Calculated properties

sinoite (disilicon dinitride oxide), +3.38% [001]/[100] shear strain / MS-PBEl / energy relative to the unstrained cell: 2.696 meV/atom / shear stress: 2.090 GPa
chalcopyrite copper gallium telluride, +1.5% [110] uniaxial strain / PBEsol+D3(BJ) / energy relative to the unstrained cell: 1.304 meV/atom / uniaxial stress, positive in tension: 1.095 GPa
Pb3O4 in Pbam, +1.5% uniaxial strain along [010] / r²SCAN+rVV10 / energy relative to the unstrained cell: 1.160 meV/atom / uniaxial stress, positive in tension: 1.447 GPa
rhombohedral ordered Sc0.5Al0.5N in R-3m, ε = -2.4% along [11-20], all other strain components zero / WC / energy relative to the unstrained cell: 8.811 meV/atom / uniaxial stress, positive in tension: -12.35 GPa
cubic BiIrTi6 in Pm-3, (001) plane strained biaxially by +0.5% / HISS / energy relative to the unstrained cell: 0.841 meV/atom / mean in-plane stress, positive in tension: 1.576 GPa
rhombohedral ordered In0.5Ga0.5N in R-3m, (10-10) in-plane biaxial strain of +1.6%, no out-of-plane cell relaxation / N12 / energy relative to the unstrained cell: 6.606 meV/atom / mean in-plane stress, positive in tension: 6.593 GPa
orthorhombic AuLaSe2 in Pnnm, (010) plane strained biaxially by -1.5% / PET-OMat-S+D3(BJ) (machine-learned potential) / energy relative to the unstrained cell: 1.128 meV/atom / mean in-plane stress, positive in tension: -0.467 GPa
cubic Cu3AsS4 in P-43m, (111) plane strained biaxially by +2% / PET-MAD-S 1.6 (machine-learned potential) / energy relative to the unstrained cell: 6.866 meV/atom / mean in-plane stress, positive in tension: 2.891 GPa